Crystal & Space group & System & Functional & Remark & Result & observed \\
\hline
AlAsSiSe & P3m1, No. 156 & -1% uniaxial strain along [11-20] & HSE06+D3 & - & lattice constant a 3.703 Å; lattice constant c 8.191 Å; density 3.589 g/cm³; mean distance to the nearest neighbour 2.399 Å; shortest distance from Al to its first shell of neighbours 2.415 Å; longest distance from Al to its first shell of neighbours 2.427 Å & - \\
HfAsSb & P4/nmm, No. 129 & - & TM & - & formation energy -0.5 eV per atom & - \\
In$_3$Ga$_2$Al$_2$As$_7$ & I-4m2, No. 119 & - & PET-OMAD-S (machine-learned potential) & - & formation energy -0.3 eV per atom & - \\
La2GaCu3O6 & C2/m & - & r2SCANh & doubtful: it includes the strain energy of another functional's geometry & energy of mixing from LaCuO2 and GaCuO2 in the R-3m structure 100.2 meV/atom & - \\
CaCuSi3 & I4mm & - & DFT-r2SCAN & - & volume 17 Å³ per atom & - \\
ordered Cs$_{0.75}$Rb$_{0.25}$I & Cmmm, No. 65 & on the lattice of Cs3RbBr4 & DFT-PBEsol & without LO-TO splitting & highest zone-center phonon 107 cm⁻¹ & - \\
Na$_4$Au$_2$PBi & Amm2, No. 38 & - & PET-OMat-S (machine-learned potential) & without LO-TO splitting & highest zone-center phonon 302 cm⁻¹ & - \\
ordered In$_{0.8}$Ga$_{0.2}$P$_{0.6}$As$_{0.4}$ & R3m, No. 160 & +3% uniaxial strain along [11-20], other dimensions held & MACE-MPA-0 (machine-learned potential) & without LO-TO splitting & highest zone-center phonon 321 cm⁻¹ & - \\
TaIr$_5$ & Cmmm, No. 65 & +0.75% biaxial strain in the (001) plane & DFT-r2SCAN & - & longest distance from Ta to its first shell of neighbours 2.768 Å; strain normal to the (001) plane -0.622 % & - \\
SiC & Imm2, No. 44 & at 10 GPa & DFT-r2SCAN & - & lowest optical phonon at the zone centre (negative if imaginary) 258.0 cm⁻¹; mean lattice thermal conductivity at 300 K 276.2 W/(m K); mean lattice thermal conductivity at 300 K with a single isotope of each element 304.3 W/(m K) & SiC (phase not stated) at ambient pressure: thermal conductivity = 4.9 W/(cm K) (approximate) \\
BaPbZnO$_2$Br$_2$ & Cm, No. 8 & - & DFT-r2SCAN & doubtful & electron effective mass 0.93 electron masses & - \\
Ra$_2$LaMoO$_6$ & Fm-3m, No. 225 & - & r2SCAN-L & - & volume 16 Å³ per atom & - \\
Ti$_2$VZn & P4/mmm, No. 123 & - & DFT-r2SCAN & - & density of states within about 0.2 eV of the Fermi level 1.346 states/eV per atom; mean Fermi velocity 2.487 10⁵ m/s; Drude plasma energy (mean over directions) 4.184 eV; Drude plasma energy (in the basal plane) 4.636 eV; Drude plasma energy (along c) 3.086 eV; resistivity times mean free path, ρλ (mean over directions) 8.678 10⁻¹⁶ Ω m² & - \\
BaMgPH & P6$_3$mc, No. 186 & -2% biaxial strain in the (0001) plane & DFT-HSE06 & - & theoretical smallest direct gap 2.300 eV; energy relative to the unstrained cell 6.201 meV/atom; mean in-plane stress, positive in tension -2.221 GPa & - \\
TiIr$_7$ & Fm-3m, No. 225 & - & GFN1-xTB (tight binding) & - & bulk modulus 192 GPa & - \\
Ca$_2$Cu$_2$AsBi & Amm2, No. 38 & - & DFT-r2SCAN & - & density of states within about 0.4 eV of the Fermi level 0.219 states/eV per atom; highest zone-centre vibration of the computed cell 225.2 cm⁻¹ & - \\
ordered BeZn$_{0.5}$Hg$_{0.5}$S$_2$ & P-42m, No. 111 & +0.5% biaxial strain in the (001) plane & PET-OMAD-S (machine-learned potential) & - & volume 18 Å³ per atom & - \\
ordered Mo$_{0.5}$W$_{0.5}$SeTe & P3m1, No. 156 & - & r2SCAN+rVV10 & - & lowest optical phonon at the zone centre (negative if imaginary) 23.21 cm⁻¹ & - \\
V2C & R-3m & on the lattice of Mo2C & DFT-r2SCAN & - & mean distance to the nearest neighbour 2.045 Å; mean distance from the V site to its 3 nearest neighbours 2.045 Å & - \\
ZrRuRhGa & F-43m, No. 216 & - & PET-OMat-S (machine-learned potential) & without LO-TO splitting & highest zone-center phonon 207 cm⁻¹ & - \\
TaV$_2$ Laves phase & Fd-3m, No. 227 & +1.6% biaxial strain in the (111) plane & HISS & - & density of states within about 0.2 eV of the Fermi level 0.884 states/eV per atom; energy relative to the unstrained cell 0.651 meV/atom; mean in-plane stress, positive in tension 1.814 GPa & - \\
CrRh$_4$ & I4/m, No. 87 & - & rMS-RPBEl & - & volume 14 Å³ per atom & - \\
PtNiGe2Si2 & R-3m & - & DFT-r2SCAN & - & density of states within about 0.2 eV of the Fermi level 0.312 states/eV per atom & - \\
Ag$_2$SnTeO$_6$ & R3, No. 146 & - & DFT-r2SCAN & - & volume 14 Å³ per atom & - \\